With r²SCAN, we obtain for eta-AuSn<sub>4</sub> [Ccce] (-3% uniaxial strain along [100]) a distance from gold to the furthest atom in its first coordination sphere of 2.906 Å and an average lateral strain of 0.972 %.
Calculations on La<sub>2</sub>AgAuIn<sub>2</sub>Ga<sub>4</sub> [C2] (-1.6% biaxial strain in the (001) plane) with r²SCAN yield a distance from gold to the furthest atom in its first coordination sphere of 2.687 Å and an ε<sub>zz</sub> (z normal to the (001) plane) of 1.347 %.
With r²SCAN, we obtain for NiAu2CuSn2 [Immm] (at 4 GPa) a distance from gold to the furthest atom in its first coordination sphere of 2.850 Å and a volumetric strain of -3.157 %.
Calculations on InAuI<sub>2</sub> [C2/m] (-0.5% uniaxial strain along [100]) with r²SCAN yield a distance from gold to the furthest atom in its first coordination sphere of 2.934 Å.
Calculations on AuAsTe4 [C2/m] (+0.75% uniaxial strain along [100]) with GGA-PBEsol yield a distance from gold to the furthest atom in its first coordination sphere of 2.844 Å and an average lateral strain of -0.307 %.
With HSE, we obtain for BaAu<sub>2</sub>P<sub>4</sub> [Fddd] a distance from gold to the furthest atom in its first coordination sphere of 2.363 Å.
With r²SCAN, we obtain for La<sub>2</sub>Ag<sub>3</sub>AuSi<sub>4</sub> [C222] (at 1.5 GPa) a distance from gold to the furthest atom in its first coordination sphere of 2.584 Å and a volumetric strain of -1.402 %.
With r2SCAN+D3(BJ), we obtain for AuGaTe2 [P1] (-0.5% biaxial strain in the (001) plane) a distance from gold to the furthest atom in its first coordination sphere of 3.597 Å.